Simulation summary

Crystal; Space group; Case; Theory; Remark; Result
Pb2Zr; Cmcm; -; LAK; -; density of states N(E) averaged over approximately EF ± 0.2 eV 0.339 states/eV per atom
FeMn2Pb; F-43m; -; rMGGAC; "not the ground state; doubtful"; "density of states N(E) averaged over approximately EF ± 0.2 eV 0.396 states/eV per atom; average Fermi velocity 3.906 10⁵ m/s; spin polarisation near the Fermi level 9.31 %; highest spin magnetic moment among all atomic sites 3.989 Bohr magnetons"
GePtSi; Pmn2_1; -; DFT-LDA; -; density of states N(E) averaged over approximately EF ± 0.2 eV 0.363 states/eV per atom
GeTe; P6_3/mmc; -; MS0; -; "density of states N(E) averaged over approximately EF ± 0.2 eV 0.194 states/eV per atom; average Fermi velocity 6.561 10⁵ m/s"
SnSeTe; P-3m1; +1.5% biaxial strain in the (0001) plane; hybrid DFT (HSE06); doubtful; density of states N(E) averaged over approximately EF ± 0.2 eV 0.421 states/eV per atom
Rh5Sb3; Cmmm; -; r2SCAN+SOC; -; density of states N(E) averaged over approximately EF ± 0.2 eV 0.847 states/eV per atom
AlGaRu; Cmcm; -; DFT (PBEsol); doubtful: the average over energy may be far from the value at the Fermi level itself, and can even change the other way; density of states N(E) averaged over approximately EF ± 0.2 eV 0.214 states/eV per atom
NbPt4; I4/m; -; DFT (r2SCAN); -; density of states N(E) averaged over approximately EF ± 0.2 eV 0.970 states/eV per atom
Co3V2; I4/mmm; -; AM05; -; "density of states N(E) averaged over approximately EF ± 0.2 eV 0.975 states/eV per atom; spin polarisation near the Fermi level -18.17 %; highest spin magnetic moment among all atomic sites 1.107 Bohr magnetons"
B5P3BiSb; R3m; -; DFT (PBEsol); -; density of states N(E) averaged over approximately EF ± 0.2 eV 0.086 states/eV per atom
ScZrRuCo; F-43m; on the lattice of ScZrRuIr; r2SCAN+rVV10; doubtful: the cells may be in different spin or electronic states, so their differences needn't come from the stated change; "density of states N(E) averaged over approximately EF ± 0.2 eV 0.381 states/eV per atom; average Fermi velocity 5.051 10⁵ m/s"
Zr3Ti2Zn; P4/mmm; -; HISS; -; "density of states N(E) averaged over approximately EF ± 0.2 eV 0.905 states/eV per atom; G_Hill 42.76 GPa; Hill Young's modulus EH 113.3 GPa; elastic stiffness constant C11 181.1 GPa; elastic stiffness constant C12 38.06 GPa; elastic stiffness constant C13 100.1 GPa"
AgCu2Zn; P4/mmm; -; DFT (PBEsol); -; "density of states N(E) averaged over approximately EF ± 0.2 eV 0.287 states/eV per atom; G_Hill 30.87 GPa; Hill Young's modulus EH 86.16 GPa; elastic stiffness constant C11 145.8 GPa; elastic stiffness constant C12 129.1 GPa; elastic stiffness constant C13 136.3 GPa"
B2MoTi2; P4/mbm; -; BEEF-vdW; -; density of states N(E) averaged over approximately EF ± 0.2 eV 0.516 states/eV per atom
AgLaPt; P4/nmm; at the lattice parameters of MgLaPt; DFT (r2SCAN); -; "density of states N(E) averaged over approximately EF ± 0.2 eV 0.448 states/eV per atom; polarization-averaged intraband plasma energy 4.322 eV; unscreened plasma energy in the basal plane 4.457 eV; bare c-axis plasma frequency ωp,c 4.038 eV; mean ρ0 × λ over crystal directions 17.24 10⁻¹⁶ Ω m²; basal-plane ρλ 17.36 10⁻¹⁶ Ω m²"
Al5MoTi2; Pmmm; -; MS-B86bl; -; density of states N(E) averaged over approximately EF ± 0.2 eV 0.581 states/eV per atom
Al2HfMn3; P4/mmm; shear strain of +3.6% between the [100] and [001] directions; PBEsol+SOC; -; "density of states N(E) averaged over approximately EF ± 0.2 eV 1.050 states/eV per atom; highest spin magnetic moment among all atomic sites 2.743 Bohr magnetons; maximum absolute m_orb over all atomic sites 0.033 Bohr magnetons"
K2NbO6Ti; Fm-3m; -; DFT (PBEsol); -; "density of states N(E) averaged over approximately EF ± 0.2 eV 0.464 states/eV per atom; G_Hill 103.6 GPa; Hill Young's modulus EH 258.8 GPa; elastic stiffness constant C11 361.2 GPa; elastic stiffness constant C12 77.12 GPa; elastic stiffness constant C44 83.70 GPa"
CGaSc2; R3m; at the lattice parameters of Ti2GaC; rMS-RPBEl; -; "density of states N(E) averaged over approximately EF ± 0.2 eV 0.571 states/eV per atom; average Fermi velocity 3.481 10⁵ m/s"
AuCa2Co3; R-3m; -; TM; -; "density of states N(E) averaged over approximately EF ± 0.2 eV 0.693 states/eV per atom; spin polarisation near the Fermi level -53.87 %; highest spin magnetic moment among all atomic sites 1.478 Bohr magnetons"
LaAu2Zn3; P6/mmm; on the lattice of LaRh2Zn3; SOGGA; -; density of states N(E) averaged over approximately EF ± 0.2 eV 0.514 states/eV per atom
CoTi2; I4/mcm; -; hybrid DFT (HSE06); -; density of states N(E) averaged over approximately EF ± 0.2 eV 0.728 states/eV per atom
BaGa3Rh; I4mm; -; DFT (PBEsol); -; "density of states N(E) averaged over approximately EF ± 0.2 eV 0.603 states/eV per atom; G_Hill 25.16 GPa; Hill Young's modulus EH 67.15 GPa; elastic stiffness constant C11 103.4 GPa; elastic stiffness constant C12 30.99 GPa; elastic stiffness constant C13 59.91 GPa"
Al5CoY; P4/mmm; -; HSE12s+SOC; -; density of states N(E) averaged over approximately EF ± 0.2 eV 0.230 states/eV per atom